According to r2SCAN, orthorhombic ordered Ti0.5Hf0.5Si2 in F222 (on the lattice of TiVSi4) has an electronic DOS in a window of about ±0.2 eV centered on the Fermi energy of 0.292 states/eV per atom.